Computed values

| compound | symmetry | case | theory | remark | result |
|---|---|---|---|---|---|
| SbGaSe2Te | R3m | two-dimensional structure, layer count 2 | LDA | doubtful | work function 4.48 eV |
| Sb4Se3STe2 | Pm | - | PBE+D3(BJ) | - | volume 27.5 Å³/atom |